Calculated properties

Formula	Space group	Case	Theory	Remark	Result
amorphous indium gallium zinc oxide with an atomic ratio of In:Ga:Zn = 3:1:2	-	O atom (neighbours Ga at 1.88 Å (which has 5 O), Zn at 2.07 Å (5 O), In at 2.08 Å (5 O), Zn at 2.27 Å (5 O); 3.16 Å from the defect) at an O vacancy (charge +2; the missing O was bonded to 3 In; nearest metals In at 2.5 Å, In at 2.6 Å, In at 3.0 Å, Zn at 3.2 Å and Zn at 3.4 Å)	r2SCAN with half a core hole	such values missed their lab check; a learned potential made the glass	shift of the onset of the O K-edge absorption (relative to the same atom without the defect) -0.37 eV; shift of the centroid of the O K-edge absorption (relative to the same atom without the defect) 0.58 eV
nickel monoaluminide	Pm-3m	Si-O pair (Si on Al's site and O off-centre on a vacant Ni site), CsCl structure, 108-atom host supercell, relaxed distance 4.56 Å, ideal site distance 4.75 Å, no common host neighbors, O with 4 Al and 1 Ni neighbors	r²SCAN	not checked against measurements; may include binding to the vacancy beside O	binding energy (positive if they attract) 0.032 eV
the reaction Hf(cyclo[CCHCHCHCH])(Cp)* → Hf(Cp)* + cyclo[CCHCHCHCH]* on Si-terminated HfSi(210) (axes b < c < a)	-	-	RPBE//rev-vdW-DF2	this method puts whole depositions too far uphill	reaction energy (each species adsorbed separately) 0.13 eV
bare tetragonal SrTiO3(001), TiO2-ended	-	ordered monolayer of the thiol C10H5F17S (R-SH → RS* + H*, R = 1H,1H,2H,2H-perfluorodecyl, H* on a surface anion)	BEEF-vdW on rev-vdW-DF2 geometries	this kind of calculation missed its lab check	packing density with the lowest energy per molecule (out of 1.65, 2.2 and 3.3) 1.65 molecules/nm²
α-Al2O3	R-3c	C on Al's site next to La on Al's site, charge -1, C1 symmetry, atom: the defect's C, with 2 O as neighbours	r²SCAN	-	on-site force constant (stiffest axis, with all other atoms held) 36.8 eV/Å²; on-site force constant (middle axis, with all other atoms held) 30.1 eV/Å²; on-site force constant (softest axis, with all other atoms held) 9.80 eV/Å²
ZrSi2	Cmcm	dissolved Ir, rich limits set by the pure elements or spontaneous vacancies, ignoring other compounds	PBEsol on r2SCAN geometries	the same calculation in r2SCAN missed its lab check; this route is in doubt	equilibrium activation energy of diffusion by Zr vacancies, from its most stable site (Zr-rich) 11.09 eV; equilibrium activation energy of diffusion by Zr vacancies, from its most stable site (Si-rich) 6.26 eV
transition state for the gas-phase protolysis reaction TaF5 + HBr → TaBrF4 + HF	-	singlet reaction channel	ωB97X-D3(BJ)	-	magnitude of the imaginary frequency 674 cm-1; total Hirshfeld charge on the first reactant's atoms -0.08 e
one Cl atom replacing one O atom in amorphous Ga-Zn oxide (Ga:Zn atomic ratio 5:1)	-	at the oxygen site whose three bonds to gallium measured 1.79, 1.88 and 1.91 Å before defect formation	HISS	a learned potential made the glass; not checked against measurements; one site in one model	Fermi level, counted upwards from the conduction band minimum, at which the ion takes two electrons and parts into a neutral O vacancy and a distant ion (charge +1) -1.08 eV
a Ge dangling bond (backed by two Si and one Ge) near the interface of SiO2 on relaxed Si0.5Ge0.5(001)	-	0.5 Å into the Si0.5Ge0.5 from interface 2, total charge 0, reaction: Ge-H + HF → Ge-F + H2	HISS	one path at one site in one model; the products have a lower arrangement; not checked against measurements	reverse barrier 1.21 eV; reaction energy (final less initial state) 0.50 eV
amorphous SiO2 with a surface concentration of 1.4 free –OH sites/nm²	-	etch step (*O)Si(OH)3 + H2O(g) + H2O(g) → *OH + H2O(g) + Si(OH)4(g) (H2O breaking the last Si-O back bond, with a second H2O as the proton's relay; once the site has reacted with 2 H2O), Si site with initial Si-O bond lengths of 1.62, 1.63, 1.63 and 1.64 Å, cleavage of the 1.64 Å bond, 1.45 nm² surface cell	r2SCAN+rVV10	not checked against measurements; one patch of a glass that a learned potential made; one site of one small amorphous model; the surface is metastable, as it has a lower form	co-adsorption energy of both molecules before reaction (negative if bound) -2.42 eV; reaction energy (from the separated reactants to the separated products) 0.88 eV; reaction energy (from the separated reactants to the separated products, at the best site found) 0.76 eV; reaction energy (from the separated reactants to the adsorbed products, before desorption) -0.86 eV; desorption energy of both gaseous products 1.74 eV
β-Si3N4(0001) (θ_F = 6.0 nm⁻², θ_NH = 6.0 nm⁻²)	-	ligand transfer F* + Hhfac → hfac* + HF, which hands hfac to a top Si atom (originally bonded to 3 N and 1 F), 1.50 nm² supercell	RPBE//r2SCAN+rVV10	not checked against measurements	adsorption energy before reaction (negative if bound) 0.32 eV; reaction energy (from the separated reactants to the adsorbed products, before desorption) 1.66 eV; reaction energy (from the separated reactants to the separated products, in the surface's lowest form found) 1.64 eV
niobium trialuminide	I4/mmm	P trapped at a vacancy of Nb, P neighboring 8 Al, incl. Nb vacancy formation, μ_P from PH3 with H2 as product, μ_Nb from pure Nb	PBEsol on rescaled r2SCAN geometries	not checked against measurements	solution energy (without zero-point energy) 2.56 eV; solution energy (with zero-point energy from r2SCAN) 2.38 eV
one Mn interstitial in carbon-doped oxide (SiCOH) with one in four bridges being CH2	-	charge q = 0, average of all cells	r²SCAN	the glass is a bond-switching model	Bader charge of Mn (at the transition state of migration) 0.79 e; net spin moment (at the transition state of migration) 5 μB; distance from Mn to its nearest atom (at the transition state of migration) 1.66 Å; strain energy of the glass (at the transition state of migration) 3.08 eV
beryllium	P63/mmc	under uniaxial tension along [0001], all other stress components relaxed	r²SCAN	-	volume change (at 1% tensile strain) 1.0 %; volume change (at 2.5% tensile strain) 2.6 %; volume change (at 5% tensile strain) 5.0 %; volume change (at 7.5% tensile strain) 7.0 %; volume change (at 10% tensile strain) 8.9 %; volume change (at 12.5% tensile strain) 10.5 %
molybdenum monocarbide	P-6m2	Zn in an interstitial position	r²SCAN	-	Bader charge of Zn 0.18 e; magnetic moment of Zn 0 μB; relaxation volume 14.9 Å³; shortest Zn-C distance 1.86 Å; shortest Zn-Mo distance 2.34 Å
(100)-oriented Si0.5Ge0.5 with a 2×1 surface whose dimer atoms each carry one Cl	-	etch step (*Ge)GeCl3 → *GeCl + GeCl2(g) (GeCl2 leaving; once the site has reacted with 2 HCl), at the Ge coordinated before reaction to three Cl (2.15, 2.15, 2.16 Å) and one Ge (2.49 Å), the 2.15 Å and 2.49 Å bonds breaking, 1.22 nm² cell	r2SCAN+rVV10	includes the strain of a crowded layer; may include the relief of strain in an etched pit; one random arrangement of the alloy	zero-point correction to the reaction energy (to the separated products) -0.05 eV
the gas-phase protolysis WCl6 + H2O2 → W(OOH)Cl5 + HCl	-	-	ωB97X-D3(BJ)	-	reaction entropy at 298 K and 1 bar -3.3 J/(mol K); zero-point contribution to the reaction enthalpy -8.3 kJ/mol
amorphous SiOCN with 11% H (modelled as Si40O40N18C10H14)	-	reaction Si-O + HCl → Si-Cl + H-O of one molecule with one Si-O bond, at one 1.62 Å bond picked for a low transition state, with the attacked Si bonded to 3 O and 1 N, and the leaving O to 2 Si at an angle of 111° to the bond	r2SCAN+rVV10	the glass is a bond-switching model; the attacked bond doesn't fully break	calculated gap of the cell at Γ (at the transition state) 4.67 eV; calculated gap of the cell at Γ (in the product) 4.73 eV
initially unpassivated gold (100) surface with chlorine adsorbed to an areal density of 17.8 atoms/nm²	-	reaction 1/2 Cl2(g) → Cl(surface), 1.34 nm² supercell	RPBE//r2SCAN+rVV10	r2SCAN+rVV10 missed its lab check; a lower structure may exist; a rebuilt layer, which a real surface needn't reach	mean reaction energy (from zero up to this coverage) -0.39 eV; mean reaction energy (from 11.9 per nm² up to this coverage) -0.21 eV
C-site S near the boundary between SiO2 and polar-face 4H-SiC	-	within the 4H-SiC layer, 1.2 Å from its Si-polar (0001) face adjoining SiO2 at interface 1, site bonded to 4 Si	HSE06	one site in one model; shallow levels aren't counted	stable charge with the Fermi level at the VBM of 4H-SiC 2 e; stable charge with the Fermi level at the CBM of 4H-SiC 0.00 e
sinoite (disilicon dinitride oxide)	-	N–B defect pair (N_O–B_Si), most stable configuration of each charge state	HSE06	not checked against measurements	transition level above valence band (+1/0) 0.87 eV; pressure coefficient of the transition level's height above the valence band (+1/0) -24 meV/GPa; pressure coefficient of the transition level's depth below the conduction band (+1/0) 82 meV/GPa
monoclinic hafnia	-	N–Ta defect pair (N_i–Ta_Hf), charge -3, spin 1/2, about C1 symmetry, nucleus: O with 3 Hf at 2.04 to 2.19 Å, part of the defect, 3.21 Å from the atom with the most spin	r2SCAN on HSE06 geometries	-	quadrupole coupling eQVzz/h of ¹⁷O 1.99 MHz; net spin on the atom (in its Voronoi cell) 0.038 electrons
the aqueous cleavage of the B-N bond of B(NH2)2-NHB(NH2)2 (a cluster model of boron nitride) by OH⁻	-	3 further explicit waters, etchant at 1 mol/L, associative path	ωB97M-V/C-PCM//B3LYP-D4	this method missed its lab check	Gibbs energy of the reactant complex relative to the separated reactants (25 °C) 40.7 kJ/mol; Gibbs energy of the first transition state relative to the separated reactants (B-O forms, 25 °C) 111.4 kJ/mol; Gibbs energy of the first intermediate relative to the separated reactants (adduct, 25 °C) 60.8 kJ/mol; Gibbs energy of the second transition state relative to the separated reactants (H transfer, 25 °C) 88.5 kJ/mol; Gibbs energy of the second intermediate relative to the separated reactants (adduct, 25 °C) 80.5 kJ/mol; Gibbs energy of the third transition state relative to the separated reactants (B-N breaks, 25 °C) 76.7 kJ/mol
amorphous ternary oxide containing gallium and zinc in a mole ratio of 1 to 5	-	O atom (bonded to 4 Zn; 3.39 Å from the defect) at an O vacancy holding one H (charge -1; as H on metal; the missing O was bonded to 4 Zn; nearest metals Zn at 1.9 Å, Zn at 2.0 Å, Zn at 2.1 Å, Zn at 2.2 Å and Zn at 3.4 Å)	r²SCAN	such values missed their lab check; a learned potential made the glass; it may ionize in a larger cell; metals trap two of the electrons, and in HSE06 such forms are almost never as stable as charge +1; the sign means little, as η is near 1	quadrupole coupling C_Q of ¹⁷O 2.21 MHz; field-gradient asymmetry η 0.99